Computed values

| crystal | space group | method | result |
|---|---|---|---|
| YCu₃AlTc₃O₁₂ | No. 148 | r2SCAN+U | stabilisation energy of the lowest-energy order found (collinear or non-collinear) with respect to the candidate's own magnetic order 13.3 meV per magnetic atom; noncollinear stabilization energy with the crystal structure held fixed 10.1 meV per magnetic atom; spin-spin angle θ_ij of the nearest noncollinear pair 128 °; noncollinear stabilization energy relative to the most stable collinear configuration 13.3 meV per magnetic atom; stabilisation energy of non-coplanar magnetic order with respect to the lowest-energy planar or collinear order 0.0 meV per magnetic atom; E_FM − E_min (minimum over collinear and non-collinear orders) 120 meV per magnetic atom |
| Fe₃MoO₆ | No. 206 | r2SCAN+U | magnetisation with non-collinear order allowed 0.00 T; E_FM − E_min (minimum over collinear and non-collinear orders) 156 meV per magnetic atom |